Calculated properties

crystal  symmetry  method  theoretical band gap [eV]
tetragonal Ba<sub>2</sub>Ga<sub>7</sub>Sn  P-4m2, no. 115  PBEsol  0.00
CaClI  C2/m  vdW-DF2  3.95
rhombohedral TiNb<sub>3</sub>W<sub>3</sub>Al  R3, no. 146  PBEsol  0.00
monoclinic Hf<sub>2</sub>VS<sub>4</sub>Te<sub>2</sub>  Cm, no. 8  HSE06+D3(BJ)  0.00